First-principles data

1. GaN, B–Mn defect pair (B_{Ga}–Mn_{Ga}), charge +2, spin 1, about Cs symmetry, nucleus: Ga with 4 N at 1.93 to 2.01 Å, 3.18 Å from the atom with the most spin, mean of 2 alike: HSE quadrupole coupling eQVzz/h of ⁶⁹Ga 19.9 MHz, field-gradient asymmetry η 0.27, net spin on the atom (in its Voronoi cell) 0.009 electrons, net s spin on the atom (in its PAW sphere) 0.003 electrons, net p spin on the atom (in its PAW sphere) 0.007 electrons
2. α-quartz SiO2, Ga–Li defect pair (Ga_{Si}–Li_{i}), charge -1, spin 1/2, about C1 symmetry, nucleus: Ga with 4 O at 1.85 to 2.11 Å, part of the defect and with the most spin: HSE (remark: this charge is never the stable one) quadrupole coupling eQVzz/h of ⁶⁹Ga 29.5 MHz, field-gradient asymmetry η 0.35, net spin on the atom (in its Voronoi cell) 0.477 electrons, net s spin on the atom (in its PAW sphere) 0.208 electrons, net p spin on the atom (in its PAW sphere) 0.090 electrons, net d spin on the atom (in its PAW sphere) 0.010 electrons
3. β-Ga2O3 (C2/m, No. 12), Be–Sn defect pair (Be_{Ga}–Sn_{Ga}), charge +1, spin 1/2, on the Ga site with 4 O at a mean 1.84 Å and the Ga site with 6 O at a mean 2.00 Å, about Cs symmetry, nucleus: Ga with 6 O at 1.92 to 2.10 Å, 2.1 Å from the atom with the most spin, mean of 2 alike: HSE quadrupole coupling eQVzz/h of ⁶⁹Ga 20.7 MHz, field-gradient asymmetry η 0.13, net spin on the atom (in its Voronoi cell) -0.006 electrons, net s spin on the atom (in its PAW sphere) -0.003 electrons, net p spin on the atom (in its PAW sphere) -0.006 electrons, net d spin on the atom (in its PAW sphere) -0.001 electrons
4. InGaZnO4 (P2/m, No. 10), N–N defect pair (N_{O}–N_{O}), Ga and Zn ordered in rows, charge +2, spin 1, on the O site with 2 Ga and 2 Zn at a mean 1.99 Å and the O site with 3 In and 1 Zn at a mean 2.12 Å, about C1 symmetry, nucleus: Ga with 4 O at 1.87 to 2.13 Å and 1 N at 2.00 Å, 2.81 Å from the atom with the most spin: PBEsol on HSE06 geometries (remark: the ground state is unsure) quadrupole coupling eQVzz/h of ⁶⁹Ga -15.3 MHz, net spin on the atom (in its Voronoi cell) 0.065 electrons